We ran DFT-HSE06 on substitutional Bi on the Te site in freestanding 2H-MoTe2 monolayer (remark: such sites, shapes and spins missed their lab check) and found that its separation between the Bi atom and its closest neighbour, Mo, for q = +1 is 2.88 Å, its atomic charge of Bi by Bader partitioning, total charge +1 is 0.18 e, its net spin polarization N_↑ − N_↓ in the 0 charge state is 1 Bohr magnetons, its separation between the Bi atom and its closest neighbour, Mo, for q = 0 is 2.86 Å, its atomic charge of Bi by Bader partitioning, total charge 0 is 0.09 e and its net spin polarization N_↑ − N_↓ in the -1 charge state is 0.0 Bohr magnetons.